DFT results

- C6H6* → c-[CCHCHCHCHCH]* + H* step on the Mo(110) slab: rev-vdW-DF2 (remark: this method missed its lab check) reaction barrier measured from the adsorbed reactant 0.86 eV, transition-state energy referenced to the vapor-phase reactant -1.65 eV
- saddle point for O migration into the Si-terminated (10-12) surface of TaSi2, the most weakly bound atom of an adsorbed layer of 4.9 O atoms/nm² (5 per cell), with the others left on the surface, between its most stable site up to 2.15 Å deep and that 2.15 to 4.3 Å deep: rev-vdW-DF2 height of O relative to the top atomic plane of the clean surface -2.35 Å, O–Si nearest-neighbour distance 1.68 Å, O–Ta nearest-neighbour distance 1.97 Å, distance from O to its nearest O neighbor in the adlayer 3.80 Å, net Bader charge of O -1.44 e